Relaxed structures from a DFT study of interstitial H at the Ga core of the perfect 60° dislocation in GaAs (F-43m)

They can include metastable forms and reference structures, such as a clean host or a free molecule. Learned potentials proposed many of the starting structures, and made any amorphous part.

The defect in the dipole's cell (As288Ga288H, charge +1), relaxed in r2SCAN:
577
Lattice="18.9511 -19.7375 -0.8986 22.6495 19.7375 0.508 0 0 16.0337" pbc="T T T"
As 24.817 -0.432 -0.227
As 23.008 -3.709 0.013
Ga 18.335 -2.881 -0.001
Ga 25.308 -2.868 0.016
Ga 23.175 -6.172 0.142
As 16.1 -3.756 0.086
As 20.66 -16.85 0.213
Ga 23.04 -16.022 0.209
As 23.193 -13.556 0.238
As 25.602 -10.277 0.232
Ga 20.927 -9.451 0.224
As 20.871 -6.992 0.164
As 27.941 -6.926 0.209
Ga 16.267 -6.195 0.224
As 30.288 -3.44 0.205
Ga 16.129 -16.023 0.276
As 16.277 -13.573 0.33
Ga 25.557 -12.768 0.253
Ga 18.584 -12.736 0.268
As 18.623 -10.282 0.268
Ga 27.946 -9.449 0.273
Ga 30.277 -6.009 0.283
Ga 14.069 -9.479 0.387
As 14.012 -7.058 0.391
Ga 11.648 -3.02 0.418
As 11.142 -0.645 0.386
As 11.785 -10.287 0.512
Ga 9.476 -6.37 0.622
Ga 32.777 -2.709 0.572
As 7.162 -7.05 0.727
As 9.474 -3.988 0.746
As 40.457 -0.419 0.672
As 33.506 -0.314 0.725
Ga 35.923 0.46 0.724
As 36.461 2.881 0.84
Ga 5.183 -2.856 0.879
Ga 32.135 3.972 1.009
Ga 34.444 7.046 0.962
As 5.719 -0.44 1.076
Ga 8.145 0.329 1.069
Ga 1.232 0.453 1.054
As 8.828 2.742 1.14
As 29.9 3.112 1.146
As 32.131 6.359 1.061
Ga 27.56 7.076 1.242
Ga 29.814 10.281 1.166
Ga 11.36 3.443 1.266
As 11.314 5.995 1.251
Ga 13.65 6.912 1.328
As 13.651 9.435 1.276
As 27.522 9.496 1.259
Ga 15.997 10.256 1.349
Ga 25.338 13.589 1.343
Ga 25.44 3.746 1.414
As 18.404 6.15 1.407
As 25.312 6.19 1.355
Ga 20.709 6.978 1.404
As 20.669 9.441 1.379
Ga 22.974 10.278 1.352
As 23.032 12.737 1.383
As 16.052 12.754 1.354
Ga 18.423 13.527 1.383
As 25.515 16.04 1.424
As 14.447 -0.547 1.544
As 16.252 2.832 1.462
As 23.207 2.862 1.505
Ga 18.552 3.683 1.491
As 18.687 15.999 1.534
Ga 21.076 16.879 1.493
Ga 16.675 0.383 1.668
Ga 23.613 0.423 1.734
As 21.36 -0.441 1.75
As 28.268 -0.352 1.778
As 19.517 -3.717 2.025
Ga 21.789 -2.881 1.987
As 26.583 -3.659 2.068
Ga 14.934 -2.931 2.072
Ga 28.912 -2.766 2.14
Ga 30.267 0.904 2.059
Ga 19.549 -16.015 2.225
Ga 22.044 -12.732 2.242
As 22.091 -10.268 2.23
Ga 24.42 -9.455 2.227
As 17.42 -7.013 2.229
As 24.381 -6.979 2.163
Ga 19.697 -6.171 2.16
Ga 26.704 -6.139 2.191
As 17.209 -16.873 2.263
As 19.713 -13.559 2.264
Ga 15.182 -12.723 2.349
As 29.114 -10.322 2.295
Ga 17.484 -9.457 2.278
As 31.467 -6.892 2.31
As 15.199 -10.291 2.377
Ga 12.871 -6.265 2.413
As 12.752 -3.853 2.401
Ga 10.639 -9.52 2.54
Ga 33.84 -6.128 2.457
As 34.009 -3.639 2.508
As 10.614 -7.123 2.599
Ga 36.439 -2.83 2.594
As 36.985 -0.418 2.701
Ga 39.376 0.436 2.684
Ga 6.077 -6.208 2.756
Ga 8.467 -3.096 2.793
Ga 32.571 0.735 2.782
As 6.164 -3.777 2.858
Ga 35.462 3.799 2.868
As 35.54 6.217 2.945
As 33.173 3.088 2.98
As 9.055 -0.729 3.095
As 2.29 -0.411 3.053
Ga 4.668 0.439 3.08
As 5.215 2.866 3.11
Ga 7.662 3.619 3.139
Ga 30.996 7.116 3.089
As 30.965 9.517 3.147
Ga 28.757 3.906 3.168
As 7.762 6.111 3.163
As 28.717 6.312 3.228
Ga 10.14 6.884 3.234
As 12.669 2.701 3.308
As 24.112 9.457 3.35
Ga 12.482 10.309 3.26
Ga 26.394 10.305 3.28
As 26.427 12.741 3.331
Ga 13.149 0.23 3.427
As 26.594 2.917 3.424
Ga 14.988 3.631 3.424
As 14.877 6.118 3.356
As 21.881 6.161 3.414
Ga 17.204 6.96 3.398
Ga 24.159 7.008 3.363
As 17.176 9.44 3.363
Ga 19.505 10.259 3.381
As 19.566 12.73 3.399
Ga 21.903 13.56 3.394
Ga 24.463 16.894 3.449
As 19.763 2.858 3.521
Ga 22.036 3.704 3.494
As 22.131 16.018 3.486
As 17.898 -0.447 3.72
Ga 20.155 0.411 3.713
Ga 27.036 0.503 3.729
As 24.818 -0.431 3.781
As 23.007 -3.709 4.022
Ga 18.334 -2.881 4.007
Ga 25.307 -2.868 4.028
As 16.099 -3.755 4.095
As 20.653 -16.856 4.22
Ga 23.035 -16.023 4.217
As 23.193 -13.557 4.246
As 25.606 -10.275 4.24
Ga 20.927 -9.452 4.232
As 20.87 -6.992 4.172
As 27.952 -6.921 4.215
Ga 16.267 -6.194 4.232
Ga 23.175 -6.172 4.151
As 30.329 -3.434 4.197
Ga 16.127 -16.028 4.281
As 16.277 -13.577 4.337
Ga 25.557 -12.767 4.261
Ga 18.582 -12.737 4.276
As 18.623 -10.284 4.276
Ga 27.95 -9.442 4.28
Ga 30.29 -5.992 4.283
Ga 14.069 -9.478 4.396
As 14.011 -7.057 4.4
Ga 11.649 -3.02 4.426
As 11.143 -0.646 4.395
As 11.785 -10.287 4.521
Ga 32.868 -2.732 4.509
Ga 9.476 -6.371 4.631
As 7.163 -7.052 4.736
As 40.438 -0.433 4.677
As 33.501 -0.313 4.744
Ga 35.91 0.457 4.712
As 9.476 -3.989 4.754
As 36.463 2.875 4.849
Ga 5.183 -2.856 4.89
Ga 32.137 3.971 5.018
Ga 34.443 7.047 4.971
As 5.72 -0.441 5.085
Ga 8.146 0.33 5.078
Ga 1.213 0.448 5.059
As 8.829 2.743 5.148
As 32.132 6.359 5.07
As 29.902 3.11 5.153
Ga 29.815 10.279 5.174
Ga 11.361 3.446 5.274
As 11.316 5.999 5.259
Ga 13.65 6.918 5.335
Ga 27.561 7.074 5.251
As 13.654 9.442 5.284
As 27.522 9.494 5.268
Ga 25.441 3.746 5.422
As 18.403 6.152 5.416
As 25.312 6.19 5.363
Ga 20.708 6.982 5.412
As 20.667 9.445 5.386
Ga 15.996 10.267 5.357
Ga 22.972 10.28 5.361
As 23.026 12.738 5.391
As 16.058 12.759 5.361
Ga 18.417 13.557 5.407
Ga 25.333 13.588 5.351
As 25.517 16.039 5.438
As 16.252 2.832 5.471
As 23.207 2.862 5.513
Ga 18.552 3.684 5.5
As 18.621 16.022 5.471
Ga 21.001 16.872 5.48
As 14.448 -0.546 5.553
Ga 16.675 0.384 5.677
Ga 23.613 0.424 5.741
As 21.36 -0.44 5.758
As 28.27 -0.354 5.783
As 19.514 -3.718 6.033
Ga 21.786 -2.881 5.994
As 26.598 -3.656 6.071
Ga 14.934 -2.931 6.081
Ga 28.939 -2.767 6.128
Ga 30.264 0.905 6.078
Ga 19.545 -16.017 6.232
As 22.092 -10.268 6.238
Ga 24.422 -9.454 6.233
As 17.419 -7.014 6.237
As 24.385 -6.978 6.17
Ga 19.695 -6.171 6.168
Ga 26.709 -6.136 6.194
As 17.206 -16.878 6.269
As 19.712 -13.561 6.272
Ga 22.043 -12.732 6.25
As 29.116 -10.32 6.302
Ga 17.483 -9.458 6.285
As 31.47 -6.887 6.315
Ga 15.182 -12.725 6.355
As 15.199 -10.293 6.385
Ga 12.871 -6.265 6.422
As 12.752 -3.853 6.41
Ga 10.639 -9.52 6.549
Ga 33.845 -6.123 6.46
As 34.012 -3.637 6.512
As 10.614 -7.123 6.608
Ga 36.449 -2.857 6.582
As 36.975 -0.428 6.696
Ga 39.36 0.43 6.687
Ga 6.076 -6.209 6.764
Ga 8.471 -3.096 6.801
Ga 32.567 0.735 6.795
As 6.169 -3.779 6.865
Ga 35.462 3.796 6.872
As 33.173 3.087 6.99
As 35.54 6.216 6.953
As 9.057 -0.729 7.103
As 2.28 -0.414 7.056
Ga 4.661 0.438 7.086
As 5.212 2.865 7.117
Ga 7.66 3.619 7.147
Ga 30.996 7.114 7.099
Ga 28.76 3.903 7.177
As 7.762 6.111 7.171
As 28.718 6.309 7.237
Ga 10.14 6.886 7.242
As 30.965 9.515 7.156
As 12.67 2.702 7.316
Ga 12.483 10.316 7.266
Ga 26.394 10.304 7.288
As 26.426 12.74 7.338
Ga 13.15 0.231 7.435
As 26.595 2.917 7.432
Ga 14.988 3.632 7.431
As 14.878 6.12 7.363
As 21.88 6.162 7.421
Ga 17.204 6.964 7.406
Ga 24.159 7.008 7.371
As 17.176 9.444 7.369
As 24.111 9.457 7.357
Ga 19.504 10.264 7.39
As 19.567 12.733 7.408
Ga 21.899 13.566 7.404
As 19.764 2.858 7.529
Ga 22.035 3.705 7.501
As 22.098 16.024 7.472
Ga 24.439 16.893 7.45
As 17.898 -0.447 7.728
Ga 20.155 0.411 7.721
Ga 27.035 0.503 7.732
As 24.817 -0.431 7.787
As 23.006 -3.71 8.026
Ga 18.334 -2.881 8.016
Ga 25.306 -2.869 8.024
As 16.1 -3.755 8.103
As 20.652 -16.856 8.227
Ga 23.034 -16.023 8.224
As 25.605 -10.276 8.247
Ga 20.926 -9.452 8.239
As 20.87 -6.993 8.18
As 27.952 -6.922 8.221
Ga 16.267 -6.195 8.241
Ga 23.174 -6.172 8.156
As 30.328 -3.433 8.203
Ga 16.127 -16.028 8.284
As 16.277 -13.577 8.344
As 23.192 -13.557 8.253
Ga 25.557 -12.767 8.269
Ga 18.582 -12.737 8.283
As 18.623 -10.284 8.284
Ga 27.95 -9.443 8.286
Ga 30.289 -5.991 8.284
Ga 14.069 -9.478 8.404
As 14.011 -7.058 8.408
Ga 11.65 -3.02 8.436
As 11.144 -0.645 8.404
As 11.785 -10.287 8.53
Ga 32.869 -2.733 8.502
Ga 9.476 -6.37 8.639
As 7.163 -7.051 8.743
As 40.437 -0.432 8.679
Ga 35.912 0.456 8.703
As 9.476 -3.988 8.764
As 33.503 -0.315 8.754
Ga 5.183 -2.856 8.891
As 36.463 2.874 8.855
Ga 32.138 3.968 9.028
Ga 34.443 7.046 8.979
As 5.721 -0.441 9.089
Ga 8.146 0.329 9.084
Ga 1.212 0.448 9.064
As 32.132 6.356 9.08
As 8.829 2.743 9.155
As 29.904 3.105 9.164
Ga 29.815 10.279 9.182
Ga 11.361 3.446 9.282
As 11.316 5.999 9.267
Ga 13.65 6.917 9.343
Ga 27.561 7.075 9.258
As 13.654 9.442 9.29
As 27.522 9.494 9.276
Ga 25.441 3.745 9.429
As 18.404 6.151 9.423
As 25.312 6.19 9.371
Ga 20.708 6.982 9.42
As 20.667 9.446 9.393
Ga 15.996 10.267 9.364
Ga 22.972 10.28 9.369
As 23.027 12.738 9.397
As 16.058 12.759 9.368
Ga 18.416 13.557 9.415
Ga 25.334 13.587 9.358
As 25.516 16.039 9.432
As 16.252 2.832 9.478
As 23.207 2.862 9.52
Ga 18.553 3.684 9.508
As 18.618 16.023 9.482
Ga 20.998 16.872 9.483
As 14.448 -0.547 9.561
Ga 16.675 0.384 9.685
Ga 23.613 0.423 9.748
As 21.36 -0.441 9.766
As 28.267 -0.349 9.788
As 19.517 -3.717 10.042
Ga 21.79 -2.881 10.002
As 26.581 -3.66 10.071
Ga 14.934 -2.931 10.09
Ga 28.909 -2.765 10.111
Ga 30.27 0.9 10.089
Ga 19.548 -16.015 10.239
As 22.091 -10.268 10.246
Ga 24.42 -9.455 10.24
As 17.42 -7.013 10.245
As 24.38 -6.98 10.176
Ga 19.697 -6.171 10.176
Ga 26.703 -6.14 10.196
As 17.208 -16.873 10.275
As 19.713 -13.56 10.279
Ga 22.043 -12.732 10.258
As 29.114 -10.323 10.309
Ga 17.484 -9.458 10.293
As 31.466 -6.892 10.318
Ga 15.182 -12.723 10.362
As 15.199 -10.292 10.392
Ga 12.871 -6.265 10.431
As 12.752 -3.853 10.419
Ga 33.838 -6.128 10.461
As 34.002 -3.639 10.521
Ga 10.639 -9.52 10.557
As 10.614 -7.123 10.616
Ga 36.435 -2.831 10.575
As 36.985 -0.419 10.692
Ga 39.376 0.436 10.691
Ga 6.077 -6.208 10.771
Ga 8.467 -3.096 10.809
Ga 32.577 0.728 10.808
As 6.164 -3.777 10.872
Ga 35.462 3.797 10.877
As 33.173 3.083 11.002
As 35.54 6.216 10.961
As 9.055 -0.729 11.111
As 2.29 -0.411 11.058
Ga 4.668 0.439 11.091
As 5.215 2.866 11.123
Ga 30.996 7.116 11.106
Ga 7.662 3.619 11.154
Ga 28.758 3.905 11.182
As 7.762 6.111 11.178
As 28.717 6.311 11.245
As 30.965 9.516 11.164
As 12.669 2.701 11.324
Ga 10.14 6.884 11.25
Ga 12.482 10.309 11.273
Ga 26.394 10.305 11.296
As 26.427 12.741 11.345
Ga 13.149 0.23 11.443
As 26.594 2.917 11.44
Ga 14.988 3.63 11.439
As 14.877 6.117 11.37
As 21.881 6.16 11.428
Ga 17.204 6.959 11.414
Ga 24.159 7.007 11.379
As 17.177 9.439 11.375
As 24.112 9.457 11.365
Ga 19.505 10.26 11.398
As 19.567 12.731 11.416
Ga 21.903 13.56 11.413
As 19.764 2.857 11.537
Ga 22.036 3.703 11.509
As 22.129 16.019 11.457
Ga 24.463 16.895 11.451
As 17.898 -0.447 11.737
Ga 20.156 0.41 11.729
Ga 27.032 0.503 11.739
As 24.816 -0.432 11.796
As 23.008 -3.709 12.037
Ga 18.335 -2.881 12.024
Ga 25.309 -2.868 12.036
As 16.101 -3.756 12.112
As 20.66 -16.85 12.234
Ga 23.04 -16.022 12.231
Ga 20.927 -9.452 12.248
As 20.871 -6.992 12.188
As 27.938 -6.928 12.228
Ga 16.268 -6.195 12.249
Ga 23.176 -6.172 12.166
As 30.265 -3.442 12.188
Ga 16.126 -16.026 12.289
As 23.193 -13.556 12.261
Ga 25.556 -12.769 12.277
Ga 18.583 -12.737 12.291
As 18.623 -10.283 12.292
As 25.601 -10.278 12.255
Ga 27.945 -9.45 12.293
Ga 30.273 -6.013 12.283
As 16.276 -13.575 12.352
Ga 14.069 -9.478 12.412
As 14.012 -7.058 12.417
Ga 11.648 -3.02 12.444
Ga 32.736 -2.724 12.428
As 11.143 -0.645 12.411
As 11.785 -10.287 12.538
Ga 9.476 -6.37 12.647
As 40.46 -0.419 12.683
Ga 35.916 0.451 12.69
As 7.163 -7.05 12.752
As 9.474 -3.988 12.771
As 33.505 -0.342 12.771
Ga 5.183 -2.855 12.902
As 36.458 2.874 12.863
Ga 32.136 3.973 13.035
Ga 34.444 7.047 12.987
As 5.719 -0.44 13.099
Ga 8.145 0.329 13.093
Ga 1.233 0.454 13.069
As 32.131 6.36 13.087
As 8.828 2.742 13.164
As 29.9 3.115 13.172
Ga 29.814 10.28 13.19
Ga 11.36 3.443 13.29
As 11.314 5.995 13.275
Ga 27.561 7.075 13.266
As 13.651 9.435 13.298
As 27.522 9.495 13.284
Ga 25.441 3.745 13.439
As 18.404 6.15 13.432
As 25.312 6.189 13.379
Ga 13.65 6.912 13.35
Ga 20.709 6.978 13.428
As 20.669 9.441 13.4
Ga 15.998 10.254 13.37
Ga 22.974 10.278 13.378
As 23.032 12.737 13.405
As 16.055 12.751 13.368
Ga 18.424 13.53 13.437
Ga 25.338 13.589 13.366
As 18.682 16.009 13.428
As 25.515 16.041 13.445
As 16.252 2.832 13.487
As 23.207 2.861 13.529
Ga 18.553 3.683 13.516
Ga 21.076 16.88 13.47
As 14.447 -0.547 13.569
Ga 16.675 0.383 13.693
As 21.36 -0.441 13.775
As 28.264 -0.348 13.8
Ga 23.614 0.423 13.758
Ga 21.789 -2.881 14.011
As 19.517 -3.718 14.05
As 26.588 -3.658 14.088
Ga 14.934 -2.931 14.098
Ga 28.917 -2.756 14.146
Ga 30.26 0.909 14.088
Ga 19.568 -15.998 14.248
As 24.383 -6.977 14.187
Ga 19.697 -6.171 14.185
Ga 26.706 -6.138 14.211
As 17.229 -16.831 14.286
As 19.719 -13.548 14.289
Ga 22.049 -12.726 14.267
As 22.094 -10.264 14.255
As 29.097 -10.341 14.319
Ga 17.484 -9.458 14.302
Ga 24.423 -9.453 14.25
As 17.42 -7.014 14.254
As 31.412 -6.943 14.331
Ga 15.182 -12.725 14.372
As 15.199 -10.293 14.401
Ga 12.871 -6.265 14.439
As 12.752 -3.853 14.427
H 35.049 -3.28 14.406
Ga 33.784 -6.258 14.468
As 33.584 -3.775 14.514
Ga 10.639 -9.52 14.565
As 10.614 -7.123 14.624
Ga 37.055 -2.688 14.613
As 37.057 -0.29 14.712
Ga 39.449 0.493 14.703
Ga 6.077 -6.208 14.781
Ga 8.467 -3.096 14.818
Ga 32.563 0.733 14.802
As 6.165 -3.777 14.882
Ga 35.459 3.796 14.887
As 33.171 3.085 15.006
As 35.54 6.215 14.97
As 9.054 -0.729 15.12
As 2.287 -0.41 15.073
Ga 4.667 0.438 15.103
As 5.213 2.864 15.133
Ga 30.995 7.117 15.115
Ga 7.659 3.615 15.163
Ga 28.756 3.908 15.194
As 7.756 6.104 15.188
As 30.965 9.518 15.172
As 12.669 2.7 15.333
As 28.717 6.313 15.254
Ga 10.133 6.871 15.259
Ga 12.46 10.272 15.283
Ga 26.395 10.305 15.305
As 26.593 2.918 15.45
Ga 14.988 3.63 15.448
As 14.877 6.117 15.379
As 21.881 6.16 15.438
Ga 17.204 6.958 15.423
Ga 24.159 7.007 15.388
As 17.177 9.439 15.386
As 24.113 9.456 15.374
Ga 19.508 10.247 15.406
As 19.585 12.719 15.424
As 26.428 12.741 15.354
Ga 21.915 13.564 15.421
Ga 13.149 0.23 15.452
As 19.764 2.857 15.546
Ga 22.036 3.703 15.518
As 22.12 16.024 15.488
Ga 24.459 16.896 15.467
As 17.898 -0.447 15.745
Ga 20.156 0.41 15.738
Ga 27.033 0.503 15.755
